Simulation summary

Q: What does r²SCAN + defect scattering theory give for an Oᵢ-Va_{Al} pair in Os₂Al₃ (space group I4/mmm) (vacancy at the 2a Wyckoff position of Al) (remark: not checked against measurements; only metastable, as the same atoms are lower as a pair)?
A: The direction-averaged residual resistivity per atomic percent in the dilute limit is 63.8 μΩ cm per at.%, the specific residual resistivity along the a axis (dilute limit) is 26.5 μΩ cm per at.% and the c-axis residual resistivity per atomic percent in the dilute limit is 138 μΩ cm per at.%.

Task: estimate the PBEsol + defect scattering theory result for the rearranged configuration of N initially on the Zr site in Zr₄Al₃ (space group P6/mmm) (started at the Zr 2e position) (remark: not checked against measurements; a host atom left its site as it relaxed; it's magnetic in only some functionals).
Answer: direction-averaged residual resistivity per atomic percent in the dilute limit 45.7 μΩ cm per at.%

Q: What does PBEsol + defect scattering theory give for Mg on Si's site near Si on Co's site in cobalt disilicide (space group Fm3̄m) (remark: not checked against measurements)?
A: The residual resistivity per atomic percent in the dilute limit is 9.32 μΩ cm per at.%.